[DFT-r2SCAN] intermetallic WMo8 (I4/mmm): shear modulus = 130 GPa, Young's modulus E = 339 GPa
[DFT-r2SCAN] Ti3InC2 MAX phase: atomic volume = 13 Å3/atom
[r2SCAN+rVV10] Ba8HfTi7O24 (I4mm), (100) surface (remark: from the mean of two faces 3.5 eV apart; the crystal distorts in a learned potential): electron affinity (semilocal DFT) = 2.67 eV, semilocal ionisation potential IP = E_vac − EV = 4.94 eV
[r2SCANh] ordered GaSb0.75As0.25 (I-42m): atomic volume = 27 Å3/atom
[DFT (LDA)] Nb10C7 (C2/m): atomic volume = 13 Å3/atom
[the study of adsorption in HSE06 (starting from r2SCAN's structures)] ThCr2Si2-type SrRh2As2(001) slab: ΔE_H* (HSE06) = 0.53 eV, HSE06 adsorption energy of CO = -0.411 eV, atomic hydrogen adsorption energy minus CO adsorption energy with the HSE06 hybrid functional = 0.94 eV
[DFT-r2SCAN] magnesium nickel silicide (MgNi3Si2) (P63/mmc): net spin moment = 0.0 μB per atom
[r2SCAN+rVV10] LaAsO3 (P21/c): atomic volume = 15 Å3/atom
[DFT-r2SCAN] intermetallic Ca2ZnBi2(010) slab (Cmc21) (remark: on (010), next to Bi and Ca): Ea(H2* dissociation, r2SCAN) = 0.72 eV, Ea(H2(g) dissociative adsorption, r2SCAN) = 0.602 eV, H2 dissociated-state energy with the fragments next to each other (r2SCAN meta-GGA) = 0.17 eV, r2SCAN saddle-point energy for H2 dissociation = 0.60 eV
[r2SCAN+rVV10] LiInGeSe4 (I-4), nonmagnetic calculation: atomic volume = 26 Å3/atom
[DFT-r2SCAN] intermetallic LaPtIn(20-21) slab (P-62m): surface energy per unit area = 1.0 J m⁻²
[DFT-r2SCAN] TaV2W2Si10 (I4/mmm), (114) surface: workfunction = 4.1 eV
[r2SCAN+rVV10] Ag2ZnSnTeS3 (Cm): ΔEf = -0.4 eV per atom
[r2SCANh] Zn31SnO16Se16 (C2): theoretical E_gap with SO coupling = 1.13 eV, mass density = 5.73 g/cm³, energy above the lowest-energy combination of other phases = 127 meV atom⁻¹
[DFT-r2SCAN] Ba3H2As4O14 (C2/c): ΔEf = -2.0 eV per atom
[r2SCAN+D4] GeSb2Te4 (R3m): net spin moment = 0.0 μB per atom